DFT results

the decomposition of adsorbed Ru(tmm)(CO)2 to adsorbed Ru(CO)2 and adsorbed trimethylenemethane on Ru(10-11) (tmm: trimethylenemethane) was studied in rev-vdW-DF2, where its TS Ru···C distance (bond cleavage) equals 3.15 angstrom, its transition-state imaginary-mode wavenumber with immobile slab atoms, sign dropped equals 112 1/cm, its net charge on the adsorbate at the saddle point (Bader partitioning) equals -0.69 e and its zero-point energy correction to the forward activation energy equals -0.03 eV.

A Cd atom occupying a Si lattice site in α-quartz SiO2 (P3221) (in its lowest form at each charge) was studied in HSEsol (remark: a doubtful state; not checked against measurements), where its (0/-1) CTL above the VBM equals 2.95 eV.

an antiparallel bilayer of PtS2 on H-MoTe2 in AbA CbA stacking (sites lettered from the bottom, anions in capitals, strained to a common lattice) was studied in DFT (LDA) (remark: not checked against measurements), where its total energy referenced to the AbA BaC-stacked structure equals 11.94 meV per unit cell, its interlayer distance between facing atomic planes equals 2.890 angstrom, its Δφ (electrostatic potential in vacuum, above minus below) equals -451.2 mV, its interlayer shear mode of rigid layers equals 21.9 1/cm and its layer-breathing phonon frequency with the layers treated as rigid equals 23.7 1/cm.

Within r²SCAN + Boltzmann transport with a constant relaxation time, YPd2Ga (Pnma) (r2SCAN structure, axes c < b < a) (remark: this method missed its lab check on Hall coefficients for a constant mean free path) is found to have an ordinary Hall coefficient R_0 at 295 K in a weak field parallel to a (negative for electron-like carriers) of 0.885 ×10⁻¹⁰ m³/C, an initial slope dρ_H/dB of the ordinary Hall resistivity for B ∥ b at 295 K (negative if electron-like) of 2.44 ×10⁻¹⁰ m³/C, an ordinary part of the weak-field Hall coefficient at 295 K for H//c (R_H < 0 if electron-like) of 2.68 ×10⁻¹⁰ m³/C and a 295 K ordinary Hall coeff. (low field, avg. over directions, − for electrons, + for holes) of 2.00 ×10⁻¹⁰ m³/C.

a single gas-phase pair of neutral Be and W atoms (lowest electronic state found, relative to the separate atoms) was studied in scalar-relativistic Hartree-Fock (remark: not checked against measurements; lacks spin-orbit coupling, which matters here), where its energy relative to the separated atoms at R = 2.2 Å equals -0.074 eV.

the reaction Rh(acac)(cod)* → Rh(CH3C(O)CHC(CH2)O)(cod)* + H* on Rh(111) precovered with 2.5 CH3 per nm² (1.57 nm² cell, acac: acetylacetonate, cod: 1,5-cyclooctadiene) was studied in harmonic transition-state theory on RPBE//rev-vdW-DF2 (remark: the search may have missed a lower arrangement of the layer; any barrier to entering the layer is left out; may be too fast, as any rise to the separated fragments isn't counted), where its log10(reaction probability per collision from the gas) at 300 °C, site blocking by the layer ignored equals -14.1.

Within DFT-PBEsol, the (-221)-oriented twin boundary within monoclinic HfO2 (remark: not checked against measurements; may depend on the cell's size) is found to have a grain boundary energy per unit area of 1.201 J/m2.

Within optB88-vdW//rev-vdW-DF2, the reaction MoOCl4* → MoCl4* + O* on Mo(110) precovered with 8.0 Cl per nm² (1.12 nm² cell) (remark: the same calculation in rev-vdW-DF2 missed its lab check on clean surfaces' barriers; the layer rearranges into a higher form than its reference, and a lower one may exist; any barrier to entering the layer is left out) is found to have an E_TS relative to the gas-phase reactant of -1.00 eV.